elementary step HCHO* → HCO* + H* on PF₃-covered Mo(110) with 3.6 preadsorbed PF₃ per nm², surface cell area 1.12 nm²
functional: RPBE//rev-vdW-DF2
remark: any barrier to entering the layer is left out
transition-state level on the energy profile, with the gas-phase reactant as zero: -1.27 eV

4H-SiC [P63mc], P on Si's site next to Ti on Si's site, 4H polytype, charge 0, spin 1/2, on the quasi-cubic site of Si and the quasi-cubic site of Si, about C1 symmetry, nucleus: P with 4 C at 1.75 to 1.83 Å, part of the defect, 3.16 Å from the atom with the most spin
functional: HSE06
remark: the isotropic part lacks core polarization
³¹P Fermi contact hyperfine constant: 133 MHz
dipolar ³¹P hyperfine coupling T (A∥ = A_iso + 2T): 5.09 MHz

NbC [Fm-3m], K migration by the vacancy mechanism, on Nb's site, paired with a vacancy of Nb
functional: PBEsol on r²SCAN geometries
remark: the same calculation in r2SCAN missed its lab check; the ideal crystal is unstable in this method; may not be converged with the cell's size; an upper bound
activation energy of diffusion at a fixed vacancy concentration: 3.39 eV

Ti-substituted α-Ga₂O₃ (R-3c) ([Ti] = 1.3×10²¹ cm⁻³, 3.12% of Ga sites), periodic array of neutral dopants, at the undoped r2SCAN lattice, site symmetry 1
functional: r2SCAN
remark: not checked against measurements; another form is close in energy, and other methods may prefer it; dopant states pin the Fermi level, so the carrier count is an estimate
spin–orbit coupling (SOC) contribution to the Fermi level position above the conduction band bottom for rigid-band filling of the pure host to the same electron density: 0.000 eV

non-crystalline In-Zn oxide of metal composition In:Zn = 2:1, In atom (with a share of the trapped electrons; neighbours O at 2.10, 2.15, 2.21 and 2.58 Å; H at 2.30 Å; nearest metal In at 2.87 Å; 1.75 Å from the defect) at an O vacancy holding one H (charge -1; as H on metal; the missing O was bonded to 3 In; nearest metals In at 1.8 Å, In at 2.1 Å, In at 2.7 Å, In at 3.5 Å and In at 3.6 Å)
functional: HSE06 ΔSCF on r²SCAN geometries
remark: not checked against measurements; a learned potential made the glass; it may ionize in a larger cell; metals trap two of the electrons, and in HSE06 such forms are almost never as stable as charge +1; without the cell's charged background, about 0.2 eV higher per unit of positive charge
In 3d XPS binding energy shift vs. the mean over In atoms in the defect-free film: -0.63 eV

product complex of the gas-phase protolysis RhCp(CO)2 + CH3SH → Rh(CH3S)(CO)2 + CpH, 2S+1 = 1
functional: PBE0-D3(BJ)//ωB97X-D3(BJ)
remark: not checked against measurements
H(298 K) − ΣH(free reactants, 298 K): 11.7 kJ mol⁻¹

the reaction CH3CH(CH3)OH* → CH3C(CH3)OH* + H* on Ru(0001) precovered with 1.9 (MeCp) per nm², 1.59 nm² cell
functional: RPBE//rev-vdW-DF2
remark: any barrier to entering the layer is left out
transition-state level on the energy profile, with the gas-phase reactant as zero: 1.51 eV

H-terminated Si₀.₅Ge₀.₅(100)-(2×1), one H per dimer atom, with Cl replacing H at 1.6 nm⁻², recoil ejection of SiCl from the surface, whole SiCl group kicked along the outward surface normal, 3 Si–Ge bonds to the surface, group's Si atom 1.94 Å below the topmost atom, 1.22 nm² cell, 0 K
functional: r2SCAN
remark: Bader's method divides the host's own bonds unreliably
q_Bader of the kicked Si (before the kick): 0.93 e
mean partial charge from Bader analysis on the germanium attached to it before momentum transfer: -0.12 e

non-crystalline In-Ga oxide of metal composition In:Ga = 1:5, O atom (bonded to 1 In and 2 Ga at 1.82 to 2.14 Å) (the higher in coupling of 2 such), quenched, defect-free, sample ID 6
functional: r²SCAN with semicore states
remark: such values missed their lab check; a learned potential made the glass
¹⁷O NMR quadrupolar coupling parameter C_Q: 6.29 MHz

HfSi(210) surface reaction SiI₂OCH₃* → SiIOCH₃* + I* (Si-terminated slab, cell edges b < c < a)
functional: rev-vdW-DF2
remark: this method missed its lab check
energy barrier for the surface reaction from the adsorbed initial state: 0.09 eV

hydroxylated α-Al2O3(0001), with 15.3 bridging OH per nm²
functional: HSE06+D3(BJ)//r²SCAN+rVV10
remark: a thin slab's edges, which may be those of its other face
valence band maximum relative to the vacuum level: -6.32 eV
conduction band minimum relative to the vacuum level: -0.63 eV

amorphous In-Ga-Zn oxide (In:Ga:Zn = 1:4:1), O atom (bonded to 1 In, 1 Ga and 1 Zn; 3.52 Å from the defect) at interstitial H (charge +1; as a hydroxyl; nearest metals Ga at 2.4 Å, In at 2.7 Å, Ga at 3.0 Å, Zn at 3.1 Å and Ga at 3.4 Å)
functional: LAK on r²SCAN geometries
remark: such values missed their lab check; a learned potential made the glass
¹⁷O NMR quadrupolar coupling parameter C_Q: 4.83 MHz

reaction Cu(vtms)* → Cu* + vtms* on Al/Cu-terminated η2-CuAl(001) (axes b < c < a), vtms: vinyltrimethylsilane, SiC5H12
functional: optB88-vdW//rev-vdW-DF2
remark: this method puts whole depositions too far uphill
surface reaction energy ΔE, each adsorbate in its own cell: -0.27 eV

α-cristobalite SiO2(101) with 4.9 single silanols per nm², band of the Si-O stretch of OH bonded to Si (mixed with the motion of the slab's own bonds; the lower in wavenumber of 2 such; 2 modes per cell) at the reacting site after the step O-H* + Si(nPr)(OMe)3 → O-Si(nPr)(OMe)2* + MeOH, 1.6 nm² cell
functional: rev-vdW-DF2
remark: not checked against measurements; the product may have lower forms
absolute IR intensity A per cell (E-field perpendicular to the surface): 68 km/mol

single oxygen atom on the (110) face of silver
functional: RPBE
remark: the same calculation in r2SCAN+rVV10 missed its lab check on barriers
lowest-barrier direction's hop activation energy: 0.076 eV
hopping diffusion barrier along the second easiest direction: 0.311 eV

HfZrO₄ [Pc, #7], Vac(O)–Sc(Hf) complex, polar orthorhombic phase, Hf and Zr in alternate (001) planes, charge +2, spin 1/2, on the O site with 2 Hf and 1 Zr at a mean 2.11 Å, about C1 symmetry, nucleus: O with 2 Zr at 2.02 to 2.30 Å and 1 Hf at 2.11 Å, 2.54 Å from the atom with the most spin
functional: DD-PBE0 on HSE06 geometries
isotropic hyperfine parameter a for ¹⁷O: -15.5 MHz
¹⁷O anisotropic HFCC A_aniso (A∥ = A_iso + 2A_aniso): -20.1 MHz
site spin magnetisation (Voronoi-cell integration): 0.118 electrons

MgF₂ surface with (110) orientation, ligand transfer F* + SiCl3(CH3) → Cl* + SiFCl2(CH3), which hands Cl to a top Mg atom (originally bonded to 5 F), 1.58 nm² surface cell
functional: HSE06-D3(BJ)//r²SCAN+rVV10
remark: r2SCAN+rVV10 missed its lab check on barriers
reaction barrier with respect to the adsorbed reactant: 0.84 eV
relative energy of the transition state, with the separated reactants as zero: -0.17 eV
reverse activation energy from the adsorbed products: 0.58 eV

monoclinic ZrO₂ [P2₁/c, #14], C(O)–C(O) complex, charge -1, spin 1/2, on the O site with 4 Zr at a mean 2.21 Å and the O site with 3 Zr at a mean 2.09 Å, about C1 symmetry, nucleus: Zr with 5 O at 2.04 to 2.51 Å and 2 C at 2.14 to 2.18 Å, 2.18 Å from the atom with the most spin
functional: PBEsol on HSE06 geometries
remark: not checked against measurements; this charge is never the stable one
⁹¹Zr quadrupole coupling constant CQ: -58.7 MHz

BN [F-43m, #216], Vac(N)–Si(B) complex, charge -1, spin 1/2, about C1 symmetry, nucleus: N with 4 B at 1.55 to 1.58 Å, 1.55 Å from the atom with the most spin
functional: DD-PBE0 on HSE06 geometries
remark: the sign means little, as η is near 1
¹⁴N NQCC: -0.29 MHz

non-crystalline In-Ga oxide of metal composition In:Ga = 1:2, O atom (bonded to 1 In and 2 Ga; 2.43 Å from the defect) at an O vacancy holding two H (charge +2; as one H on metal and a hydroxyl; the missing O was bonded to 1 In and 2 Ga; nearest metals Ga at 1.9 Å, In at 2.2 Å, Ga at 2.5 Å, Ga at 2.8 Å and Ga at 3.6 Å)
functional: r2SCAN
remark: such values missed their lab check; a learned potential made the glass
¹⁷O NMR quadrupolar coupling parameter C_Q: -3.29 MHz
asymmetry parameter of the nuclear quadrupole interaction: 0.83

single GaSe-type InS layer on a single SnSe₂ layer in parallel orientation and AbC AbbA registry, bottom-up stacking notation, uppercase anions, strained into a commensurate 1×1 cell
functional: LDA
remark: not checked against measurements
perpendicular distance between facing atomic planes of neighbouring layers: 2.778 Å
out-of-plane potential difference (top minus bottom, in vacuum): 14.1 mV
in-plane rigid-layer mode frequency: 18.0 cm-1
rigid-layer breathing mode frequency: 27.4 cm-1

complex of one oxygen vacancy and 2 hydrogen atoms near the interface of orthorhombic-phase Hf₀.₅Zr₀.₅O₂(100) on amorphous SiO₂, in o-Hf₀.₅Zr₀.₅O₂, 3.0 Å away from interface 1
functional: r2SCAN
remark: one site in one model; a nearby site is lower; a lower state of another sort isn't counted; not checked against measurements
energy released on binding 2 free H atoms at constant charge +2: 4.52 eV
binding energy (positive if bound) relative to 2 free H atoms (Fermi level at mid-gap of orthorhombic Hf0.5Zr0.5O2): 4.52 eV

rutile SnO₂ [P4₂/mnm, #136], Nb(Sn)–Al(Sn) complex, charge +1, spin 1/2, about Cs symmetry, nucleus: O with 1 Al at 1.93 Å and 2 Sn at 2.10 Å, 2.69 Å from the atom with the most spin, mean of 2 alike
functional: HSE06
smallest-magnitude principal value of the ¹⁷O hyperfine tensor: 0.62 MHz
¹⁷O A-tensor eigenvalue of intermediate magnitude: 0.74 MHz
largest-magnitude principal value of the ¹⁷O hyperfine tensor: -22.8 MHz
core spin-polarisation contribution to A_iso(¹⁷O): 6.45 MHz

V_As defect in the interface region of Al₂O₃ on In₀.₅Ga₀.₅As(110), 7.1 Å deep in In₀.₅Ga₀.₅As, measured from interface 1 (upper (110) face of In₀.₅Ga₀.₅As against Al₂O₃), 2 Ga + 2 In neighbours
functional: HSE06
remark: one site in one model; one charge is only metastable; includes a wider rearrangement of the stack; this method missed its lab check
(-1/-3) charge transition level above the a-Al₂O₃ VBM: 5.11 eV
CTL (-1/-3) depth below the a-Al₂O₃ CBM: 0.33 eV
ε(-2/-3) − E_VBM, In₀.₅Ga₀.₅As: 1.02 eV
thermodynamic transition level (-2/-3), energy below the conduction band edge of In₀.₅Ga₀.₅As: -0.50 eV
(-2/-3) charge transition level above the a-Al₂O₃ VBM: 5.05 eV
CTL (-2/-3) depth below the a-Al₂O₃ CBM: 0.39 eV